Calculated properties

Calculations on orthorhombic BaCu2Si [Pmmn] with vdW-DF-cx (remark: doubtful: it includes the strain energy of another functional's geometry) yield an E_f of -0.26 eV atom⁻¹.

With PET-OMat-S (machine-learned potential), we obtain for orthorhombic Zr2CrTi2Mn [Cmcm] an E_f of -0.05 eV atom⁻¹.

With DFT (PBEsol), we obtain for monoclinic Pb2Sn2SeTe2S [Pm] an E_f of -0.39 eV atom⁻¹.

With PET-OMat-S (machine-learned potential), we obtain for tetragonal Tl2HgSiTe4 [I-42m] an E_f of -0.22 eV atom⁻¹.